1. ScPtPd2 (P4/mmm, #123), point defect Pt_Pd^{0}, 32-atom cell: DFT-HSE06 density of states within about 0.4 eV of the Fermi level 0.477 states/eV per atom
2. Mg2CdZn2Se5 (I-4m2, #119), (100) facet, 6.2 Å film: PBEsol+D3 ionization energy 5.6 eV
3. WC-type hafnium monosulfide, (11-20) facet, 10.1 Å film: DFT-HSE06 work function 3.5 eV
4. TaNb2Ge2 (P4/mbm, #127), point defect In_Ge, 1 in 12: DFT-HSE06 density of states within about 0.4 eV of the Fermi level 0.409 states/eV per atom
5. Rb3KAg2Sb2 (Pm, #6), point defect Ge_Sb (site 2 of 2), 1 in 8: DFT-r2SCAN lattice constant a 6.715 Å, lattice constant b 6.457 Å, lattice constant c 7.008 Å, mean distance from the doped site to its 2 nearest neighbours 2.550 Å, change in volume per atom -0.849 %
6. YAlSi2 (P-3m1, #164): TM (remark: doubtful: it includes the strain energy of another functional's geometry) formation energy -0.5 eV/atom
7. CrNi5 (P4/mmm, #123), (110) facet, 3.5 Å film: DFT-PBEsol mean distance to the nearest neighbour 2.337 Å, distance between the film's outermost nuclei 1.640 Å, shortest distance between two atoms 2.229 Å
8. Al3GaO4 (C2, #5): DFT-r2SCAN calculated band gap 2.6 eV
9. DyRu2Si2 (Fmmm): DFT-PBEsol density of states within about 0.4 eV of the Fermi level 1.338 states/eV per atom, spin polarisation near the Fermi level -61.56 %, largest spin moment on one atom 4.676 μB; vs measured: DyRu2Si2 (I4/mmm): ordered moment 9.33 μB (for Dy)
10. InGa3Se3S (Pm, #6), two-dimensional crystal, 2 layers: r2SCAN+D3(BJ) cleavage energy 0.3 J/m2
11. BiInSb6Te12 (P1, #1), point defect Va_Sb^{0} (site 1 of 6), 40-atom cell, from the pure elements: mBEEF (remark: doubtful: it includes the strain energy of another functional's geometry) formation energy 1.8 eV
12. Ti6GaSi (P-6m2, #187), point defect Va_Ti^{0} (site 1 of 2), 24-atom cell: DFT-r2SCAN mean outward shift of the defect site's first shell of neighbours -0.058 Å, largest shift of a host atom 0.234 Å
13. Rb3NaBe2F8 (P-3m1, #164), point defect Na_i^{0}, 28-atom cell: DFT-HSE06 calculated widest gap near the Fermi level 7.843 eV, calculated gap between filled and empty levels 0.000 eV
14. LaIrGeN (P4/nmm, #129), (100) facet, 10.1 Å film: DFT-r2SCAN surface energy 1.4 J/m2
15. InGa3Al2As2Sb4 (P1, #1): DFT-HSE06 median energy of the optical transitions 4.030 eV
16. K2SiAs2 (Ibam): DFT-PBEsol bulk modulus 23 GPa
17. Au3SbBi2, film, in (100) orientation,, about 14 Å thick ({11-20} on the underlying hexagonal axes): HISS calculated band gap 0.0 eV
18. Sr2Au2Bi (Cmmm, #65), (110) facet, 9.0 Å film: optB88-vdW density of states within about 0.2 eV of the Fermi level 0.371 states/eV per atom
19. LaPdAuIn (R3m, #160), (11-20) facet, 4.7 Å film: DFT-HSE06 work function 3.0 eV
20. BaOsCoO6 (P312, #149), (11-20) facet, 7.6 Å film: DFT-r2SCAN electron affinity 5.2 eV
21. YIrAl4Si2 (P4/mmm, #123), point defect Ag_Ir, 1 in 4: AM05 density of states within about 0.4 eV of the Fermi level 0.340 states/eV per atom
22. BaPtZn (P6_3/mmc, #194), (11-20) facet, 6.6 Å film: DFT-HSE06 work function 2.8 eV
23. CuInSiSe4 (I-4, #82), point defect Cu_In^{0}, 35-atom cell: DFT-r2SCAN mean outward shift of the defect site's first shell of neighbours -0.203 Å, largest shift of a host atom 0.227 Å
24. AgAu3C4N4S4 (P1): DFT-r2SCAN hole mass (harmonic mean over directions) 1.112 m_e, energy of mixing from AgCNS and AuCNS in the C2/c structure 1.204 meV/atom